First-principles data

## S1 Se1 Zn2 in No. 156, (112̄0) biaxial strain, ε = +3%
Stillinger-Weber (force field) results
ΔE vs. the undeformed cell: 14.67 meV per atom
mean in-plane stress σ_∥ (positive = tensile): 3.588 GPa

## As2 Ga4 P1 Sb1 in No. 6, (001) biaxial strain, ε = -2.4%
PET-MAD-S 1.6 (machine-learned potential) results
ΔE vs. the undeformed cell: 12.12 meV per atom
mean in-plane stress σ_∥ (positive = tensile): -3.532 GPa

## Si4 Sn1 in No. 8, (001) biaxial strain, ε = +1.2%
MACE-MPA-0 (machine-learned potential) results
ΔE vs. the undeformed cell: 2.913 meV per atom
mean in-plane stress σ_∥ (positive = tensile): 1.673 GPa

## Ga1 In3 Se4, free-standing 2D crystal, +4.8% in-plane uniaxial strain perpendicular to the shortest lattice vector
PBE results
ΔE vs. the undeformed cell: 11.22 meV per atom
in-plane uniaxial stress (+ tensile, − compressive): 2.245 N/m

## Al2 As1 P1 in No. 160, (112̄0) biaxial strain, ε = -3.6%
r2SCAN results
ΔE vs. the undeformed cell: 31.46 meV per atom
mean in-plane stress σ_∥ (positive = tensile): -6.534 GPa

## WCu in P4/mmm, -3% biaxial strain in the (001) plane
PBEsol results
remark: doubtful
ΔE vs. the undeformed cell: 24.41 meV per atom

## wurtzite GaN in P63mc, +4.5% biaxial strain in the (0001) plane
MACE-MPA-0 (machine-learned potential) results
ΔE vs. the undeformed cell: 52.35 meV per atom
mean in-plane stress σ_∥ (positive = tensile): 14.30 GPa

## Ge1 O7 Si1 Y2 in No. 8, +0.75% axial strain in the [001] direction
PBE results
ΔE vs. the undeformed cell: 0.230 meV per atom
uniaxial stress (tension positive): 0.826 GPa

## Al1 Ga2 N3 in No. 146, (0001) biaxial strain, ε = -1.2%
PET-OMat-S (machine-learned potential) results
ΔE vs. the undeformed cell: 4.306 meV per atom
mean in-plane stress σ_∥ (positive = tensile): -5.227 GPa

## Ge1 O4 Si1 in No. 82, -3% (001) biaxial strain, out-of-plane dimension fixed
rSCAN results
remark: doubtful: it includes the strain energy of another functional's geometry
ΔE vs. the undeformed cell: 5.729 meV per atom

## Ni3 Pd3 Rb4 S8 in No. 5, (001) biaxial strain, ε = -1%
r2SCAN results
ΔE vs. the undeformed cell: 0.651 meV per atom
mean in-plane stress σ_∥ (positive = tensile): -0.439 GPa

## Co3 Fe4 Mn1 in No. 35, +1.5% (001) biaxial strain, out-of-plane dimension fixed
PBE results
remark: doubtful
ΔE vs. the undeformed cell: 6.546 meV per atom

## Ba2 La1 O6 Ta1 in No. 12, +2% (001) biaxial strain, out-of-plane dimension fixed
PET-OMAD-S (machine-learned potential) results
ΔE vs. the undeformed cell: 8.989 meV per atom
mean in-plane stress σ_∥ (positive = tensile): 4.317 GPa

## BaSrHf2O6 in Fm-3m, -3.6% biaxial strain in the (001) plane, other dimensions held
r2SCAN results
remark: doubtful
ΔE vs. the undeformed cell: 58.80 meV per atom

## Cd3 S1 Se1 Te1 in No. 156, -3% (112̄0) biaxial strain, out-of-plane dimension fixed
PBEsol results
remark: doubtful
ΔE vs. the undeformed cell: 20.67 meV per atom

## Ni3 Pd1 Si4 in No. 6, +1.5% (001) biaxial strain, out-of-plane dimension fixed
PET-OMat-S (machine-learned potential) results
ΔE vs. the undeformed cell: 6.267 meV per atom
mean in-plane stress σ_∥ (positive = tensile): 4.990 GPa

## Au7 Cu1 in No. 12, +3% (100) biaxial strain, out-of-plane dimension fixed
MACE-MPA-0 (machine-learned potential) results
ΔE vs. the undeformed cell: 24.11 meV per atom
mean in-plane stress σ_∥ (positive = tensile): 6.672 GPa

## Ge1 Sc2 Se2 Te2 in No. 25, (010) biaxial strain, ε = -0.75%
SevenNet-0 (machine-learned potential) results
ΔE vs. the undeformed cell: 0.869 meV per atom
mean in-plane stress σ_∥ (positive = tensile): -0.706 GPa

## rock-salt sodium iodide, (110) biaxial strain, ε = +1.6%
PET-OMat-S (machine-learned potential) results
ΔE vs. the undeformed cell: 1.634 meV per atom
mean in-plane stress σ_∥ (positive = tensile): 0.453 GPa

## Ba2Si in Fm-3m, +1.5% biaxial strain in the (001) plane
PBE results
ΔE vs. the undeformed cell: 3.102 meV per atom
mean in-plane stress σ_∥ (positive = tensile): 0.761 GPa

## InGa3Al2N6 in P3m1, +1.5% biaxial strain in the (0001) plane
PET-OMAD-S (machine-learned potential) results
ΔE vs. the undeformed cell: 5.897 meV per atom
mean in-plane stress σ_∥ (positive = tensile): 5.223 GPa

## anatase TiO2 in I41/amd, +1% uniaxial strain along [110]
GFN1-xTB (tight binding) results
ΔE vs. the undeformed cell: 0.585 meV per atom
uniaxial stress (tension positive): 1.844 GPa

## orthorhombic disilver sulfate in No. 70, (100) biaxial strain, ε = -1%
PET-OMAD-S+D3(BJ) (machine-learned potential) results
ΔE vs. the undeformed cell: 0.706 meV per atom
mean in-plane stress σ_∥ (positive = tensile): -0.928 GPa

## ScGa2AlO6 in R3, +3% biaxial strain in the (0001) plane, other dimensions held
PBE results
remark: doubtful
ΔE vs. the undeformed cell: 25.96 meV per atom